Simulation summary

1. H interstitial in amorphous In-Ge-O (In:Ge = 5:1), 155-atom supercell, sample 4, EF at the CBM, referenced to ½H2: HSE06 (relaxed in HSE06) (remark: a learned potential made the glass; not checked against measurements; includes a lasting rearrangement of the glass) formation energy at the most stable site (charge -1, as a hydroxyl beside two trapped electrons) -0.19 eV